Simulation summary

Q: What does MACE-MPA-0 (machine-learned potential) give for orthorhombic barium ruthenium oxide Ba3RuO5 in Immm?
A: The G_Hill is 32.43 GPa, the Hill-averaged Young's modulus is 86.04 GPa, the Poisson's ratio νH in the Hill approximation is 0.327, the isotropic aggregate VP is 4.456 km s⁻¹, the shear sound speed (polycrystalline) is 2.261 km s⁻¹ and the Debye temperature derived from elastic moduli is 292.0 K.

Q: What does MACE-MPA-0 (machine-learned potential) give for HfPd2In in P4/mmm?
A: The G_Hill is 36.05 GPa, the Hill-averaged Young's modulus is 95.93 GPa, the C11 is 150.3 GPa, the C12 is 100.2 GPa, the C13 is 68.54 GPa and the C33 is 104.9 GPa.